DFT results

Calculations on Eu$_3$Ni$_{13}$B$_2$ [P6/mmm, No. 191] with r²SCAN yield a ρλ along the worst axis of 18.1 ×10⁻¹⁶ Ω m² and a spin polarisation of the current of -34 %.
Calculations on Y$_3$Ag$_2$Zn [P4/mmm, No. 123] with r²SCAN yield a ρλ along the worst axis of 16.6 ×10⁻¹⁶ Ω m².
Calculations on Y4Sn2Ge [C2/m] with r²SCAN yield a ρλ along the worst axis of 51.0 ×10⁻¹⁶ Ω m² and a spin polarisation of the current of 55 %.
With r²SCAN, we obtain for Sr$_2$MgPd$_2$ [C2/m, No. 12] a ρλ along the worst axis of 27.8 ×10⁻¹⁶ Ω m².
With r²SCAN, we obtain for SrRhPdGe2 [I-4m2] a ρλ along the worst axis of 20.1 ×10⁻¹⁶ Ω m².
Calculations on Mg$_2$CuAu$_3$ [Cmmm, No. 65] with r²SCAN yield a ρλ along the worst axis of 10.9 ×10⁻¹⁶ Ω m².
With r²SCAN, we obtain for Y$_3$IrCu$_2$Al$_3$ [P$\bar{6}$2m, No. 189] a ρλ along the worst axis of 14.8 ×10⁻¹⁶ Ω m².
With r²SCAN, we obtain for CaAgSn [Imm2] a ρλ along the worst axis of 83.4 ×10⁻¹⁶ Ω m².
With r²SCAN, we obtain for Ta4SiP [P4/mcc] a ρλ along the worst axis of 15.8 ×10⁻¹⁶ Ω m².
Calculations on Y2NiIr [Amm2] with r²SCAN yield a ρλ along the worst axis of 24.3 ×10⁻¹⁶ Ω m².
Calculations on CaBi$_2$ [I4$_1$/amd, No. 141] with r2SCAN+rVV10 yield a ρλ along the worst axis of 151 ×10⁻¹⁶ Ω m².
Calculations on Hf$_5$N$_2$ [C2/c, No. 15] with r²SCAN yield a ρλ along the worst axis of 27.3 ×10⁻¹⁶ Ω m².
Calculations on RhPt$_4$B$_3$ [Cc, No. 9] with r²SCAN yield a ρλ along the worst axis of 19.7 ×10⁻¹⁶ Ω m².
With r²SCAN, we obtain for CaGdNi$_2$Al$_4$ [Amm2, No. 38] a ρλ along the worst axis of 20.0 ×10⁻¹⁶ Ω m² and a spin polarisation of the current of -10 %.
Calculations on ScNi$_4$B [P6/mmm, No. 191] with r²SCAN yield a ρλ along the worst axis of 22.5 ×10⁻¹⁶ Ω m².
Calculations on Mg$_2$V$_4$O$_9$ [C2/c, No. 15] with r2SCAN+U yield a ρλ along the worst axis of 613 ×10⁻¹⁶ Ω m² and a spin polarisation of the current of 100 %.
Calculations on 2H-NbS2 [P63/mmc] with r2SCAN+rVV10 yield a ρλ along the worst axis of 57.7 ×10⁻¹⁶ Ω m².
Calculations on γ-Ga [Cmcm] with r²SCAN yield a ρλ along the worst axis of 20.5 ×10⁻¹⁶ Ω m².
Calculations on Ca$_3$Mg$_4$Si$_4$ [Immm, No. 71] with r²SCAN yield a ρλ along the worst axis of 301 ×10⁻¹⁶ Ω m².
Calculations on Ca2InGe2 [P4/mbm] with r²SCAN yield a ρλ along the worst axis of 24.5 ×10⁻¹⁶ Ω m².
With r²SCAN, we obtain for Sc$_8$Ru$_2$Al [Imm2, No. 44] a ρλ along the worst axis of 56.6 ×10⁻¹⁶ Ω m².
Calculations on La$_2$Ni$_3$Al$_5$ [Ibam, No. 72] with r²SCAN yield a ρλ along the worst axis of 53.3 ×10⁻¹⁶ Ω m² and a spin polarisation of the current of 1 %.
Calculations on Zr$_6$Co$_5$Cu [Immm, No. 71] with r²SCAN yield a ρλ along the worst axis of 14.8 ×10⁻¹⁶ Ω m² and a spin polarisation of the current of 59 %.
Calculations on HfZrPd4Zn2 [P4/mmm] with r²SCAN yield a ρλ along the worst axis of 10.7 ×10⁻¹⁶ Ω m².